DFT results

Crystal; Case; Functional; Remark; Result
bare Ru(0001) slab; Si(NCO)4 adsorbed, 1.01 nm² cell; r2SCAN+rVV10; -; "adsorption-induced dipole moment per cell, positive if its positive end points away from the surface -0.19 e Å; adsorption-induced work function change 0.31 eV; ZPE correction to the adsorption energy -0.05 eV; adsorption entropy ΔS_ads at 250 °C and 1 bar, harmonic approximation -286 J/(mol K)"
bare W(110) slab; "reaction Ru(acac)3 → C15H20O6Ru* + H* (by C-H scission; Ru(acac)3 = tris(acetylacetonato)ruthenium), 1.48 nm² cell, gas at 10 Pa"; transition-state theory on rev-vdW-DF2//r2SCAN+rVV10; "this method missed its lab check on sticking probabilities; a lower path may exist; crowded by its periodic images; the adsorbed molecule has a nearly broken bond"; "Arrhenius activation energy Ea with the adsorbed state as initial state, T = 250 °C 1.86 eV; log10[k(250 °C)/s⁻¹] for the adsorbed precursor state reacting -3.4"